Computed values

| crystal | space group | functional | result |
|---|---|---|---|
| ScGaS2 | P63/mmc, no. 194 | r2SCAN | shortest Sc–S distance 2.59 Å; shortest Ga–S distance 2.97 Å |
| Li2CdGeCl6 | R3, no. 146 | r²SCAN shifted to the HSE06 gap | optical absorption edge at 1 μm⁻¹ (direct transitions only) 4.35 eV; calculated optical absorption onset relative to E_g 0.25 eV; optical absorption edge at 10 μm⁻¹ (direct transitions only) 4.37 eV; coefficient of direct absorption for 589 nm light 0.00 per μm; theoretical maximum power conversion efficiency of a 0.5 μm thick solar cell from direct absorption 0.0 % |
| Ho(OH)2Cl | P21/m | r²SCAN+rVV10 | electron effective mass along an axis tilted 7 degrees from [101] 0.78 m0; effective mass of electrons along the crystallographic b axis 0.83 m0; electron effective mass along an axis tilted 11 degrees from [10−1] 1.8 m0 |
| SrSnSe2 | P21/m, no. 11 | r²SCAN+rVV10 | Bader partial charge averaged over Sr sites 1.50 e; Bader partial charge averaged over Sn sites 0.91 e; Bader partial charge averaged over Se sites -1.20 e |
| La2Pt2Si | Immm, no. 71 | r2SCAN | CIE L* 76; CIE a* 3; b* value 7; CIELAB chroma C* 7 |
| LiNpSn2Cl8 | P-1, no. 2 | HSE06 | calculated energy gap 3.3 eV |
| NbRhTe4 | Pmn21, no. 31 | r²SCAN+rVV10 | number of 4d electrons per rhodium atom in filled states 8.3; centroid of the occupied Rh 4d PDOS (E_F = 0) -3.35 eV; number of 4d electrons per niobium atom in filled states 4.3; centroid of the occupied Nb 4d PDOS (E_F = 0) -2.81 eV; number of 5s electrons per tellurium atom in filled states 1.8; centroid of the occupied Te 5s PDOS (E_F = 0) -11.66 eV |
| Mg2GeO4 (magnesium orthogermanate) | Imma, no. 74 | r2SCAN | number of 4s electrons per germanium atom in filled states 0.6; Ge 4s-band center vs. VBM (occupied states) -6.91 eV; number of 4p electrons per germanium atom in filled states 0.9; Ge 4p-band center vs. VBM (occupied states) -4.02 eV; number of 2p electrons per oxygen atom in filled states 5.3; O 2p-band center vs. VBM (occupied states) -2.02 eV |